With DD-PBE0 on HSE06 geometries, we obtain for the complex formed by a Zn atom occupying a Ga lattice site and a Zn atom occupying a Ga lattice site in wurtzite gallium mononitride (space group P63mc) (charge 0, spin 1, about Cs symmetry, nucleus: Ga with 4 N at 1.93 to 1.94 Å, 1.93 Å from the atom with the most spin) (remark: probably depends on the cell's size) a ⁶⁹Ga quadrupole coupling constant of 3.78 MHz and a net spin within the atom's Voronoi cell of -0.004 electrons.
Calculations on Fe on Ga's site next to Mg on Ga's site in β-Ga2O3 (space group C2/m) (charge 0, spin 2, on the Ga site with 6 O at a mean 2.00 Å and the Ga site with 6 O at a mean 2.00 Å, about C1 symmetry, nucleus: Ga with 4 O at 1.82 to 1.88 Å, 3.33 Å from the atom with the most spin) with HSE yield a ⁶⁹Ga quadrupole coupling constant of 18.4 MHz, an asymmetry of the EFG tensor of 0.55, a net spin within the atom's Voronoi cell of 0.006 electrons, a Ns↑ − Ns↓ in the atom's PAW sphere of 0.002 electrons, a p contribution to the site's PAW-sphere spin magnetisation of 0.004 electrons and an atomic d spin population ρd (PAW sphere) of 0.001 electrons.
Calculations on the complex formed by a Sc atom occupying a Zr lattice site and a Ga atom occupying a Zr lattice site in monoclinic zirconium(IV) oxide (space group P21/c) (charge -1, spin 1/2, about C1 symmetry, nucleus: Ga with 6 O at 1.92 to 2.11 Å, part of the defect, 2.11 Å from the atom with the most spin) with PBEsol on HSE06 geometries (remark: this charge is never the stable one) yield a ⁶⁹Ga quadrupole coupling constant of 16.7 MHz and a net spin within the atom's Voronoi cell of -0.007 electrons.